Simulation summary

Crystal	System	Method	Remark	C 1s BE shift (reference: C attached to C and 3 H in SiH₃(NiPr₂) vapor) [eV]	C 1s chemical shift in the initial-state approximation, referenced to carbon bonded to 3 H and one C in the free SiH₃(NiPr₂) molecule [eV]
amorphous HfO2 with 6.7 OH per nm²	C atom (bonded to 3 H and C; one of 4 alike) of intact adsorbed SiH3(NiPr2), coverage 0.84 per nm²	r2SCAN ΔSCF on r2SCAN+rVV10 geometries	not checked against measurements; one small patch, and a learned potential made the glass	-0.48	0.26